Simulation summary

* cubic CaS(100)/orthorhombic CsS(101): r²SCAN+rVV10 with HSE06 band edges VBM of the film relative to the substrate -0.291 eV, CBM of the film relative to the substrate 0.401 eV